compound	case	theory	remark	l = 0 component of the spin population in the atom's PAW augmentation sphere [electrons]	np↑ − np↓ within the atomic PAW sphere [electrons]
amorphous phase of InGaZnO4 (3 K/ps quench)	O atom (neighbours Ga at 1.80 Å (which has 3 O), Ga at 1.83 Å (4 O), Zn at 2.00 Å (4 O); 2.49 Å from the defect) at an O vacancy (charge +1; the missing O was bonded to 3 Ga; nearest metals Ga at 1.8 Å, Ga at 2.0 Å, Ga at 2.4 Å, Ga at 2.8 Å and Zn at 3.4 Å)	r2SCAN	a learned potential made the glass; this form is never the stable one in HSE06	0.004	0.065